DFT-LDA predicts that a neutral As antisite on the Sb site (AsSb) in Al₃As₂Sb (I-4m2, tetragonal) (simulation box of 30 atoms) has a calculated largest eigenvalue gap in the neighborhood of the Fermi level of 1.209 eV and a calculated energy separation between the highest filled and lowest empty states of 1.209 eV.
PBE+rVV10L gives a two-dimensional crystal of In₂SbI (remark: doubtful) a VBM depth below vacuum of 4.7 eV.
r2SCAN+D3(BJ) gives 3R-molybdenum(IV) sulfide a unit-cell parameter a of 3.171 Å, a c of 18.40 Å, a mass per unit volume of 4.975 g/cm3, an average nearest-neighbor distance of 2.400 Å and a mean layer spacing of 6.134 Å. In experiments on MoS2 (R3m), a = 3.16, c = 18.45 Å (rhombohedral) and the density is 5.0098 g/cm³ (3R, single crystal).
GGA-PBEsol predicts that a Ga-on-Pt substitution (GaPt) in PtHgSn (F-43m, cubic) (substituted fraction x = 1/8) has a unit-cell parameter a of 6.415 Å, an avg. dopant–NN distance (8 neighbors) of 2.820 Å and a relative change in volume per atom of 0.935 %.
GGA-PBEsol gives a (001) slab of C54 titanium disilicide (10.6 Å slab) an average nearest-neighbor distance of 2.518 Å, a slab thickness between the outermost nuclei of 8.543 Å and a shortest interatomic contact of 2.496 Å.
GGA-PBE gives an Al-on-Si substitution (AlSi) (4-fold site) in Si₂CGe (P3m1, trigonal) (substituted fraction x = 1/18) (remark: doubtful) an average DOS within approximately ±0.4 eV of the Fermi level of 0.249 states/eV per atom.
MACE-MPA-0+D3(BJ) (machine-learned potential) predicts that Al₅InAs₃P₃ (P1, triclinic) has a ΔH_f of -0.4 eV per atom.
PBE+D3(BJ) gives a two-dimensional crystal of WMoSSe₃ (Pmn2₁, orthorhombic) (number of layers: 4) an average nearest-neighbor distance of 2.468 Å, a z_max − z_min of the atomic positions of 22.41 Å and a mean layer spacing of 6.335 Å.
GGA-PBEsol predicts that GeSiO₄ (Pc, monoclinic) has a unit-cell parameter a of 5.023 Å, a unit-cell parameter b of 5.102 Å, a c of 8.624 Å, a mass per unit volume of 3.042 g/cm3, an average nearest-neighbor distance of 1.645 Å and a β (conventional cell) of 125.6 deg.
GGA-PBEsol gives a (010) slab of NiCu₂ (Immm, orthorhombic) (3.6 Å slab) (remark: doubtful) an average DOS within approximately ±0.2 eV of the Fermi level of 0.883 states/eV per atom.
GGA-PBEsol gives RhCo (C2/m) an average DOS within approximately ±0.2 eV of the Fermi level of 1.327 states/eV per atom, an average electron speed at the Fermi level of 2.741 10⁵ m/s, a spin polarization near the Fermi level of 2.42 % and a largest on-site spin moment of 1.763 μB.
GGA-PBEsol predicts that a (100) slab of SnSiO₄ (I-4, tetragonal) (5.3 Å slab) (remark: doubtful) has a shortest interatomic contact of 1.667 Å.